Simulation summary

orthorhombic antiperovskite Sr$_3$SiO, O vacancy defect by r2SCAN+rVV10 with HSE06 band edges (remark: further charges may be stable) => zero phonon line (hole capture at charge 0) 0.47 eV, relaxation energy (hole capture at charge 0) 0.27 eV, mean phonon energy (hole capture at charge 0) 25 meV, lower bound on the Huang Rhys factor (hole capture at charge 0) 10.6, classical barrier to nonradiative capture (hole capture at charge 0) 0.04 eV
alumotantite (aluminium tantalate), (010) surface plane, outermost layer 2 O, subsurface Al, from the bulk band edges by DFT (r2SCAN) => ionization energy 7.1 eV
CaCr2Al10 [P4/nmm], (100) surface, ending in 4 Al over 4 Al and CrAl by DFT (r2SCAN) => work function 4.2 eV
dolomite-type MgSnB$_2$O$_6$ by DFT (r2SCAN) => energy of formation -2.5 eV/atom